Relaxed structures from a DFT study of these cases:
- the reaction Y* + F* + CH4(g) → Y(CH3)* + HF(g) at the added Y atom (originally bonded to 6 F) on YF3(010) with one added YF3 unit
- the reaction Y(CH3)* + 2 F* → YF2(CH3)(g) at the added Y atom (originally bonded to 6 F) on YF3(010) with one added YF3 unit
- the reaction Y* + 3 F* → YF3(g) at the added Y atom (originally bonded to 6 F) on YF3(010) with one added YF3 unit
- the reaction Y* + 3 F* + CH4(g) → YF2(CH3)(g) + HF(g) at the added Y atom (originally bonded to 6 F) on YF3(010) with one added YF3 unit
- the etch reaction YF3(s) + CH4(g) → YF2(CH3)(g) + HF(g) of bulk YF3 (Pnma)
- the reaction Y* + F* + Al(CH3)3(g) → Y(CH3)* + AlF(CH3)2(g) at the added Y atom (originally bonded to 6 F) on YF3(010) with one added YF3 unit
- the reaction Y* + 3 F* + Al(CH3)3(g) → YF2(CH3)(g) + AlF(CH3)2(g) at the added Y atom (originally bonded to 6 F) on YF3(010) with one added YF3 unit
- the added Y atom (originally bonded to 6 F) carrying 1 CH3 (the surface has 1 F fewer) on YF3(010) with one added YF3 unit

They can include metastable forms and reference structures, such as a clean host or a free molecule. Learned potentials proposed many of the starting structures, and made any amorphous part.

A slab (CF110H3Y37), relaxed in r2SCAN+rVV10 with the first 36 atoms held:
151
Lattice="13.0249 0 0 4.3416 12.7437 0 0 0 32.5" pbc="T T F"
F 1.567 1.014 6
F 5.909 1.014 6
F 10.25 1.014 6
F 4.946 4.2 6
F 9.287 4.2 6
F 13.629 4.2 6
F 5.909 7.386 6
F 10.25 7.386 6
F 14.592 7.386 6
F 4.946 10.572 6
F 9.287 10.572 6
F 13.629 10.572 6
F 3.89 0.137 7.216
F 8.231 0.137 7.216
F 12.573 0.137 7.216
F 2.623 3.323 7.216
F 6.965 3.323 7.216
F 11.306 3.323 7.216
F 3.889 6.509 7.216
F 8.231 6.509 7.216
F 12.573 6.509 7.216
F 6.965 9.695 7.216
F 11.306 9.695 7.216
F 15.648 9.695 7.216
Y 4.694 2.387 7.258
Y 9.035 2.386 7.258
Y 13.377 2.387 7.258
Y 6.161 5.572 7.258
Y 10.502 5.572 7.258
Y 14.844 5.572 7.258
Y 4.694 8.758 7.258
Y 9.035 8.758 7.258
Y 13.377 8.758 7.258
Y 6.161 11.944 7.258
Y 10.502 11.944 7.258
Y 14.844 11.944 7.258
F 1.615 1.055 8.562
F 5.963 1.061 8.579
F 10.299 1.059 8.572
F 4.899 4.248 8.577
F 9.239 4.237 8.582
F 13.578 4.243 8.572
F 5.966 7.425 8.575
F 10.301 7.429 8.571
F 14.642 7.424 8.57
F 4.893 10.615 8.567
F 9.238 10.615 8.571
F 13.575 10.617 8.569
F 8.159 2.146 9.416
F 12.503 2.138 9.391
F 3.808 2.16 9.371
F 2.7 5.324 9.393
F 7.039 5.319 9.407
F 11.377 5.332 9.385
F 3.819 8.503 9.379
F 8.172 8.513 9.397
F 12.506 8.513 9.384
F 7.039 11.697 9.38
F 11.375 11.704 9.4
F 15.719 11.7 9.383
Y 2.447 0.831 10.65
Y 6.814 0.836 10.705
Y 11.139 0.828 10.689
F 6.123 3.047 10.718
F 10.481 3.044 10.702
F 1.793 3.054 10.69
Y 4.071 4.039 10.693
Y 8.395 4.008 10.728
Y 12.726 4.017 10.681
F 4.725 6.228 10.689
F 9.049 6.236 10.712
F 13.402 6.228 10.687
Y 2.457 7.2 10.677
Y 6.814 7.197 10.697
Y 11.146 7.212 10.679
F 6.138 9.411 10.669
F 10.491 9.431 10.685
F 14.826 9.413 10.671
Y 4.052 10.376 10.669
Y 8.403 10.394 10.687
Y 12.741 10.391 10.682
F 4.722 12.597 10.683
F 9.069 12.607 10.686
F 13.401 12.605 10.677
F 3.847 2.122 11.891
F 8.131 2.142 12.036
F 12.518 2.126 11.974
F 2.708 5.329 11.985
F 7.003 5.305 12.003
F 11.347 5.335 11.958
F 3.823 8.49 11.962
F 8.16 8.538 11.984
F 12.53 8.507 11.965
F 7.038 11.702 11.963
F 11.403 11.707 11.997
F 15.723 11.678 11.957
F 10.295 1.034 12.788
F 1.69 1.084 12.786
F 9.201 4.241 12.842
F 13.53 4.267 12.787
F 5.96 7.428 12.803
F 14.674 7.424 12.8
F 10.326 7.477 12.783
F 4.903 10.583 12.769
F 9.272 10.632 12.807
F 13.586 10.611 12.788
F 5.955 1.011 12.861
F 4.856 4.211 12.965
Y 4.487 2.244 14.011
F 2.532 3.323 14.032
F 12.663 0.094 14.051
Y 13.356 2.379 14.097
F 11.31 3.342 14.144
Y 10.511 5.605 14.089
Y 14.827 5.568 14.108
F 12.594 6.52 14.14
F 8.256 6.579 14.088
Y 4.683 8.751 14.099
Y 9.042 8.782 14.116
Y 13.397 8.757 14.106
F 11.341 9.715 14.14
F 15.647 9.67 14.122
Y 6.143 11.927 14.085
Y 10.575 11.912 14.138
Y 14.893 11.92 14.093
F 3.911 0.05 14.169
F 8.276 0.105 14.219
Y 9.104 2.373 14.247
Y 6.241 5.613 14.196
F 6.992 9.753 14.151
F 6.851 3.285 14.291
F 3.935 6.396 14.273
F 1.617 1.032 15.328
F 10.527 0.974 15.298
F 5.942 7.512 15.344
F 4.911 10.572 15.339
F 13.629 4.19 15.363
F 9.338 4.32 15.371
F 10.275 7.422 15.35
F 14.613 7.386 15.363
F 9.357 10.578 15.399
F 13.662 10.557 15.363
F 5.827 1.072 15.511
F 4.576 3.443 15.797
F 8.306 2.046 16.264
F 6.662 5.029 16.26
Y 6.478 2.947 16.808
C 6.035 2.599 19.08
H 5.523 1.643 19.261
H 5.389 3.371 19.518
H 6.94 2.573 19.701

A slab (CF110H3Y37), relaxed in r2SCAN+rVV10 with the first 36 atoms held:
151
Lattice="13.0249 0 0 4.3416 12.7437 0 0 0 32.5" pbc="T T F"
F 1.567 1.014 6
F 5.909 1.014 6
F 10.25 1.014 6
F 4.946 4.2 6
F 9.287 4.2 6
F 13.629 4.2 6
F 5.909 7.386 6
F 10.25 7.386 6
F 14.592 7.386 6
F 4.946 10.572 6
F 9.287 10.572 6
F 13.629 10.572 6
F 3.89 0.137 7.216
F 8.231 0.137 7.216
F 12.573 0.137 7.216
F 2.623 3.323 7.216
F 6.965 3.323 7.216
F 11.306 3.323 7.216
F 3.889 6.509 7.216
F 8.231 6.509 7.216
F 12.573 6.509 7.216
F 6.965 9.695 7.216
F 11.306 9.695 7.216
F 15.648 9.695 7.216
Y 4.694 2.387 7.258
Y 9.035 2.386 7.258
Y 13.377 2.387 7.258
Y 6.161 5.572 7.258
Y 10.502 5.572 7.258
Y 14.844 5.572 7.258
Y 4.694 8.758 7.258
Y 9.035 8.758 7.258
Y 13.377 8.758 7.258
Y 6.161 11.944 7.258
Y 10.502 11.944 7.258
Y 14.844 11.944 7.258
F 1.614 1.054 8.561
F 5.965 1.062 8.577
F 10.3 1.059 8.572
F 4.899 4.249 8.573
F 9.239 4.238 8.584
F 13.577 4.243 8.571
F 5.964 7.422 8.58
F 10.302 7.431 8.57
F 14.64 7.424 8.569
F 4.894 10.615 8.567
F 9.238 10.614 8.571
F 13.574 10.618 8.57
F 8.166 2.147 9.418
F 12.503 2.136 9.388
F 3.809 2.159 9.368
F 2.699 5.324 9.391
F 7.038 5.32 9.416
F 11.378 5.333 9.385
F 3.813 8.504 9.375
F 8.171 8.509 9.402
F 12.505 8.517 9.384
F 7.039 11.696 9.378
F 11.373 11.707 9.402
F 15.719 11.699 9.382
Y 2.444 0.829 10.644
Y 6.815 0.845 10.704
Y 11.139 0.827 10.687
F 6.127 3.044 10.702
F 10.487 3.046 10.708
F 1.793 3.052 10.685
Y 4.078 4.043 10.686
Y 8.395 4.014 10.74
Y 12.726 4.015 10.679
F 4.722 6.23 10.689
F 9.054 6.238 10.716
F 13.404 6.228 10.685
Y 2.457 7.197 10.676
Y 6.81 7.188 10.72
Y 11.146 7.214 10.675
F 6.134 9.405 10.672
F 10.491 9.435 10.687
F 14.823 9.413 10.675
Y 4.051 10.374 10.666
Y 8.399 10.392 10.683
Y 12.738 10.395 10.681
F 4.723 12.594 10.682
F 9.068 12.609 10.689
F 13.401 12.606 10.677
F 3.84 2.121 11.88
F 8.135 2.147 12.041
F 12.528 2.115 11.967
F 2.711 5.324 11.987
F 7.015 5.302 12.023
F 11.357 5.343 11.957
F 3.827 8.484 11.955
F 8.153 8.543 11.99
F 12.527 8.513 11.965
F 7.034 11.7 11.961
F 11.398 11.724 12.002
F 15.725 11.676 11.955
F 10.298 1.025 12.788
F 1.707 1.092 12.79
F 9.222 4.243 12.849
F 13.537 4.259 12.782
F 5.959 7.404 12.836
F 14.669 7.429 12.795
F 10.324 7.486 12.779
F 4.904 10.578 12.764
F 9.269 10.639 12.802
F 13.579 10.623 12.786
F 5.95 1.047 12.864
F 4.896 4.176 12.917
F 12.675 0.093 14.043
Y 4.443 2.259 13.989
Y 13.354 2.374 14.093
F 2.527 3.339 14.062
F 11.327 3.326 14.109
Y 10.516 5.616 14.082
Y 14.812 5.58 14.106
F 12.592 6.529 14.134
F 8.244 6.583 14.1
Y 4.668 8.742 14.088
Y 9.043 8.789 14.11
Y 13.391 8.768 14.102
F 11.338 9.733 14.135
F 15.637 9.669 14.104
Y 6.142 11.919 14.083
Y 10.563 11.932 14.127
Y 14.899 11.916 14.092
F 3.915 0.048 14.158
F 8.266 0.116 14.233
F 6.988 9.742 14.165
Y 9.143 2.377 14.257
F 6.986 3.349 14.346
Y 6.214 5.572 14.28
F 3.91 6.38 14.258
F 1.636 1.035 15.322
F 10.555 0.965 15.301
F 10.272 7.433 15.35
F 4.896 10.571 15.327
F 13.612 4.193 15.358
F 9.44 4.305 15.402
F 14.606 7.399 15.361
F 5.86 7.506 15.381
F 9.355 10.594 15.39
F 13.668 10.56 15.362
F 5.769 1.175 15.486
F 4.769 3.776 15.553
F 8.333 2.034 16.274
H 7.543 6.304 16.465
Y 6.521 3.015 16.747
C 7.055 5.376 16.767
H 7.875 4.901 17.343
H 6.303 5.688 17.508
F 5.832 2.603 18.567
